First-principles data

Crystal, Space group, Case, Functional, Result
lanthanum indium germanide La₂InGe, "Amm2, orthorhombic", -, HISS, DOS near EF (about ±0.2 eV) 0.772 states/eV per atom; average band velocity magnitude at EF 2.922 10⁵ m/s
La₂NiPdZn intermetallic, "Cm, monoclinic", -, DFT-PBEsol, "DOS near EF (about ±0.4 eV) 0.781 states/eV per atom; Voigt–Reuss–Hill shear modulus 22.81 GPa; Hill Young's modulus EH 62.68 GPa; energy of mixing ΔE_mix (reference states: La₂Ni₂Zn and La₂Pd₂Zn, both in space group Immm) 6.946 meV per atom; νH 0.374; longitudinal sound velocity vl (polycrystalline) 3.740 km/s"
Cd₄MgS₃SeTe, "Pm, monoclinic", -, DFT-HSE06, "energy of mixing ΔE_mix (reference states: MgCd₄S₃Se₂ and MgCd₄S₃Te₂, both in space group R3m) 1.064 meV per atom"
ordered Ga₀.₆₂₅Al₀.₃₇₅Sb, "Cm, monoclinic", "tin-on-antimony substitution (Sn_Sb) (site 2 of 8), substituted fraction x = 1/24", PET-MAD-S 1.6+D3(BJ) (machine-learned potential), substitution energy 0.7 eV